Q: What does r2SCAN+rVV10 give for C₈H₂₀N₄P₂S₂ (P2₁/c)?
A: The mh* (4° from c*) is 4.9 mₑ, the mh* along b is 5.4 mₑ and the hole effective mass at 4° from the a axis is 29 mₑ.